We ran r2SCAN+rVV10//rev-vdW-DF2 on the reaction Ru(EtCp)2* → Ru(cyclo[C(CHCH3)CHCHCHCH])(EtCp)* + H* on Ru(0001) precovered with 7.5 NH per nm² (1.59 nm² cell) (remark: the same calculation in rev-vdW-DF2 missed its lab check on clean surfaces' barriers) and found that its forward activation barrier from the adsorbed reactant is 0.98 eV.